First-principles data

Task: estimate the r2SCAN+rVV10 result for orthorhombic CsKTeS2 in Cmc2_1.
Answer: theoretical band gap 1.25 eV

Task: estimate the optB86b-vdW result for tetragonal Li2MgHgSb2 (lithium magnesium mercury antimonide) in I-42d.
Answer: volume 24.6 Å³ per atom

Task: estimate the r²SCAN result for tetragonal Ba2CuO4 (barium copper oxide) in I4/mmm.
Answer: density 6.44 g/cm³, energy above competing phases 64 meV/atom, cohesive energy 4.69 eV/atom and states at Fermi level 0.34 per eV per atom

Task: estimate the r²SCAN result for tetragonal Cs2HgTe2 (cesium mercury telluride) in I4/mmm.
Answer: formation energy -0.92 eV per atom

Q: What does optB86b-vdW give for tetragonal CaAuI (calcium gold iodide) in P4/nmm?
A: The formation energy is -1.08 eV per atom.

Q: What does r²SCAN give for rhombohedral CsAsF6 in R-3?
A: The density is 3.94 g/cm³, the energy above competing phases is -290 meV/atom and the cohesive energy is 3.77 eV/atom.

Task: estimate the PBEsol result for tetragonal Ba-Mg-In compound BaMg2In2 in I4/mmm.
Answer: formation energy -0.34 eV per atom

Q: What does r2SCAN+rVV10 give for CuMo3Te3 in P63/m?
A: The density is 7.13 g/cm³, the energy above competing phases is 109 meV/atom, the cohesive energy is 4.35 eV/atom and the states at Fermi level is 0.11 per eV per atom.

Task: estimate the r2SCAN+rVV10 result for triclinic LuI2Br in P-1.
Answer: formation energy -1.71 eV per atom

Q: What does r2SCAN+rVV10 give for tetragonal BaGe2Br6 in P4/mmm?
A: The density is 3.95 g/cm³ and the cohesive energy is 3.26 eV/atom.

Q: What does r2SCAN+rVV10 give for tetragonal NiTe4 (nickel telluride) in I-4m2?
A: The net magnetic moment is 0.00 μB per atom.

Q: What does r²SCAN give for Rb3CrN3 in Cmcm?
A: The density is 3.91 g/cm³, the energy above competing phases is 66 meV/atom and the cohesive energy is 3.17 eV/atom.

Q: What does HSE06 give for tetragonal Pb2TiSnO6 (lead titanium tin oxide) in I4mm?
A: The volume is 12.9 Å³ per atom.

Q: What does r2SCAN+rVV10 give for orthorhombic Ca2LuAgSe4 (calcium lutetium silver selenide) in Cmmm (remark: without LO-TO splitting)?
A: The highest zone-center phonon frequency is 248 cm⁻¹.

Task: estimate the HSE06 result for hexagonal BaPb2Cl6 (barium lead chloride) in P-62m.
Answer: theoretical least direct gap 4.34 eV

Q: What does r2SCAN+rVV10 give for monoclinic K2VMo5S6 (potassium vanadium molybdenum sulfide) in Pm?
A: The volume is 20.4 Å³ per atom.

Task: estimate the r2SCAN, of the electrons alone, at long wavelengths result for orthorhombic NaLiI2 (sodium lithium iodide) in Pmc2_1.
Answer: birefringence 0.012 and refractive index 1.668

Q: What does r²SCAN give for orthorhombic Li3NbO4 (lithium niobium oxide) in Cmcm?
A: The net magnetic moment is 0.00 μB per atom.

Task: estimate the r2SCAN+rVV10 result for orthorhombic Lu7Ru2Te2 (lutetium ruthenium telluride) in Imm2 (remark: the magnetic order is undecided).
Answer: net magnetic moment 0.10 μB per atom

Task: estimate the linear response in PBEsol result for hexagonal DyIr3B2 (dysprosium iridium boride) in P6/mmm.
Answer: electron-phonon coupling λ 0.87

Task: estimate the r2SCAN with independent particles and HSE06's gap, where absorption reaches 1 per μm result for Li7SbS6 in R3 (remark: 0.63 eV above the gap).
Answer: photon energy at which absorption reaches 1 per μm 2.44 eV

Task: estimate the r2SCAN+rVV10 result for Pt3In2Ga in P6/mmm.
Answer: density 12.54 g/cm³, energy above competing phases 107 meV/atom, cohesive energy 4.98 eV/atom and states at Fermi level 0.21 per eV per atom

Q: What does r²SCAN give for tetragonal Ti-Re-Zn compound Ti5Re2Zn in P4/mmm?
A: The net magnetic moment is 0.00 μB per atom.

Task: estimate the r²SCAN result for trigonal K2Pb2Si2O7 in P-3m1.
Answer: net magnetic moment 0.00 μB per atom